Q: What does MACE-MPA-0 (machine-learned potential) give for YAlO3 (yttrium aluminum oxide) (space group R32, no. 155) ((0001) biaxial strain, ε∥ = +2%, ε⊥ = 0)?
A: The E_strained − E_unstrained is 12.49 meV per atom and the average in-plane normal stress (+ tensile, − compressive) is 8.175 GPa.

Task: estimate the MACE-MPA-0 (machine-learned potential) result for Pb2ZrSnO6 (lead zirconium tin oxide) (space group R3m, no. 160) (+0.8% equibiaxial strain in (0001)).
Answer: E_strained − E_unstrained 1.468 meV per atom and average in-plane normal stress (+ tensile, − compressive) 1.963 GPa

Task: estimate the EAM (force field) result for TiAl2 (space group Cmmm) (-0.75% biaxial strain in the (001) plane).
Answer: E_strained − E_unstrained 0.473 meV per atom and average in-plane normal stress (+ tensile, − compressive) -0.549 GPa

Q: What does optB88-vdW give for ordered NbAs0.5P0.5 (space group Imm2, no. 44) (under uniaxial strain of -1.5% in the [010] direction)?
A: The E_strained − E_unstrained is 2.459 meV per atom and the uniaxial tensile stress (negative in compression) is -2.873 GPa.

Q: What does PBE+D3(BJ) give for ordered SnS1.5Se0.5 (space group P21/m, no. 11) (-2.25% equibiaxial strain in (001))?
A: The E_strained − E_unstrained is 10.91 meV per atom and the average in-plane normal stress (+ tensile, − compressive) is -3.418 GPa.

Q: What does PET-OMat-S (machine-learned potential) give for a sheet of TiZrPTe2 (+4.8% uniaxial strain in its plane, at right angles to a shortest lattice vector)?
A: The E_strained − E_unstrained is 14.68 meV per atom and the 2D uniaxial stress σ (positive in tension) is 3.952 N/m.

Q: What does revPBE give for AgInPCl (space group P3m1, no. 156) ((10-10) biaxial strain, ε∥ = +4.5%, ε⊥ = 0)?
A: The E_strained − E_unstrained is 27.52 meV per atom and the average in-plane normal stress (+ tensile, − compressive) is 2.885 GPa.

Task: estimate the PBE result for half-Heusler TiNiSi (-2.4% equibiaxial strain in (110)).
Answer: E_strained − E_unstrained 18.37 meV per atom and average in-plane normal stress (+ tensile, − compressive) -8.590 GPa

Q: What does revPBE+D3(BJ) give for the Au-Cu-Sn compound AuCuSn2 (space group P-3m1, no. 164) (under uniaxial strain of +0.75% in the [1-100] direction)?
A: The E_strained − E_unstrained is 0.061 meV per atom and the uniaxial tensile stress (negative in compression) is 0.232 GPa.

Task: estimate the PET-OMAD-S (machine-learned potential) result for NbZrTi2Si4 (niobium zirconium titanium silicide) (space group Pmmm, no. 47) (under uniaxial strain of +0.8% in the [001] direction).
Answer: E_strained − E_unstrained 0.490 meV per atom and uniaxial tensile stress (negative in compression) 1.275 GPa

Task: estimate the rigid-ion Morse (force field) result for ilmenite MgSnO3 (-1% equibiaxial strain in (0001)).
Answer: E_strained − E_unstrained 2.468 meV per atom and average in-plane normal stress (+ tensile, − compressive) -3.526 GPa

Q: What does PET-OMat-S (machine-learned potential) give for TiO2(B) (+0.8% equibiaxial strain in (001))?
A: The E_strained − E_unstrained is 1.619 meV per atom and the average in-plane normal stress (+ tensile, − compressive) is 2.608 GPa.

Q: What does PBEsol give for a 2D slab of BiSb3Se2Te4 (uniaxial strain εyy = +0.8%, y in-plane and ⊥ shortest lattice vector)?
A: The E_strained − E_unstrained is 0.271 meV per atom and the 2D uniaxial stress σ (positive in tension) is 0.484 N/m.

Task: estimate the r2SCAN result for ordered Ge0.75Si0.25 (space group P-4m2, no. 115) (under uniaxial strain of +1% in the [001] direction).
Answer: E_strained − E_unstrained 0.868 meV per atom and uniaxial tensile stress (negative in compression) 1.125 GPa

Q: What does PBEsol give for C15 Laves phase BaPd2 (+0.8% equibiaxial strain in (001))?
A: The E_strained − E_unstrained is 0.657 meV per atom and the average in-plane normal stress (+ tensile, − compressive) is 0.759 GPa.

Task: estimate the Stillinger-Weber (force field) result for Cd4HgTe5 (space group Imm2) (+0.5% uniaxial strain along [100]).
Answer: E_strained − E_unstrained 0.134 meV per atom and uniaxial tensile stress (negative in compression) 0.257 GPa

Q: What does MACE-MPA-0 (machine-learned potential) give for ordered EuS0.5Te0.5 (space group P4/mmm, no. 123) (under uniaxial strain of +2% in the [001] direction)?
A: The E_strained − E_unstrained is 3.470 meV per atom and the uniaxial tensile stress (negative in compression) is 1.753 GPa.

Q: What does CHGNet 0.3.0+D3(BJ) (machine-learned potential) give for W3MoS3Se5 (space group P3m1, no. 156) (-3.6% equibiaxial strain in (0001))?
A: The E_strained − E_unstrained is 29.87 meV per atom and the average in-plane normal stress (+ tensile, − compressive) is -6.651 GPa.

Task: estimate the PET-OMat-S (machine-learned potential) result for CaFeSi2O6 (space group C2/c, no. 15) (under uniaxial strain of -2.25% in the [001] direction).
Answer: E_strained − E_unstrained 2.352 meV per atom and uniaxial tensile stress (negative in compression) -2.791 GPa

Q: What does SevenNet-0 (machine-learned potential) give for the Cu-Zn-Sn compound CuZn3Sn2 (space group Pmm2, no. 25) ((100) biaxial strain, ε∥ = +1.5%, ε⊥ = 0) (remark: doubtful: it relaxed to a cell whose proportions differ from the given one's by over 8%)?
A: The E_strained − E_unstrained is 2.907 meV per atom and the average in-plane normal stress (+ tensile, − compressive) is 1.493 GPa.

Task: estimate the MACE-MPA-0 (machine-learned potential) result for a 2D slab of MoO2Br2 (strained -0.5% along both in-plane axes).
Answer: E_strained − E_unstrained 0.526 meV per atom and avg. in-plane σ2D (tension > 0) -0.549 N/m

Task: estimate the SevenNet-0 (machine-learned potential) result for TaWMo2P4 (tantalum tungsten molybdenum phosphide) (space group Cm, no. 8) (+1% equibiaxial strain in (100)).
Answer: E_strained − E_unstrained 3.056 meV per atom and average in-plane normal stress (+ tensile, − compressive) 3.177 GPa

Task: estimate the LDA (VWN) result for the Pd-Pb-Bi compound PdPbBi (space group I4mm, no. 107) ((001) biaxial strain, ε∥ = +1.5%, ε⊥ = 0) (remark: doubtful: it includes the strain energy of another functional's geometry).
Answer: E_strained − E_unstrained 14.78 meV per atom

Q: What does PET-OMat-S (machine-learned potential) give for 14H-SiC (+1.5% equibiaxial strain in (10-10))?
A: The E_strained − E_unstrained is 7.463 meV per atom and the average in-plane normal stress (+ tensile, − compressive) is 7.439 GPa.